Computed values

PET-MAD-S 1.6 (machine-learned potential) run on zincblende MgSe finished: formation energy = -1.47 eV/atom [experiment: MgSe (phase not stated): formation enthalpy = -272.9 kJ/mol, or -1.414 eV/atom]
GGA-PBEsol run on PdNiLi₄As₄ (space group C2/m, no. 12), -0.5% biaxial strain parallel to (001) finished: length of lattice vector a = 12.52 Å, cell length b = 5.338 Å, c-axis lattice parameter = 5.063 Å, D_calc = 4.836 g/cm^3, mean nearest-neighbour (NN) spacing = 2.510 Å, min. Ni–1NN distance = 2.367 Å
GGA-PBEsol run on Ni₄ReEr (space group F-43m, no. 216) (remark: doubtful) finished: D_calc = 12.69 g/cm^3, mean nearest-neighbour (NN) spacing = 2.513 Å, length of lattice vector a = 6.753 Å, avg. NN distance at the Ni site (6 neighbors) = 2.388 Å
MACE-MPA-0 (machine-learned potential) run on CoAgCu3 (space group Imm2), -0.5% uniaxial strain along [010] finished: E_strain = 0.048 meV per atom, applied uniaxial stress (σ > 0 for tension) = -0.223 GPa
GGA-PBEsol run on EuAl4 (space group I4/mmm) finished: wavenumber of the lowest-lying optical phonon at the Brillouin zone centre (negative if imaginary) = 94.26 cm^-1
PBEsol+SOC run on Al₂InSb₃ (space group P3m1, no. 156) finished: m_e* = 0.04 m_0
GGA-PBE run on MoW₂S₃Se₃, isolated sheet, in-plane ε_xx = ε_yy = +1% finished: mean nearest-neighbour (NN) spacing = 2.461 Å, thickness t measured between outermost atomic centres = 3.409 Å, min. S–1NN distance = 2.407 Å, largest S–ligand distance in the first coordination shell = 2.435 Å
GLLB-SC run on Al₃SbAs₂ (space group P3m1, no. 156), -3% biaxial strain parallel to (0001) finished: hole conductivity effective mass (directional harmonic mean) = 0.269 m_0
HSE06@PBE run on Mo2SeTe3 (space group P3m1), +1% uniaxial strain along [11-20] finished: calculated energy band gap = 0.85 eV
vdW-DF-cx run on MnP-type FeAs (space group Pnma) (remark: doubtful: it includes the strain energy of another functional's geometry) finished: formation energy = -0.16 eV/atom [experiment: formation enthalpy = -43.51 kJ/mol (westerveldite, 298.15 K)]
rev-vdW-DF2 run on GeF2 (space group Pnma), +3% uniaxial strain along [010] (remark: doubtful) finished: hole conductivity effective mass (directional harmonic mean) = 5.629 m_0
GGA-PBE run on SnAg₆Sb (space group Pmm2, no. 25), +3% (001) biaxial strain, out-of-plane dimension fixed (remark: doubtful) finished: E_strain = 17.35 meV per atom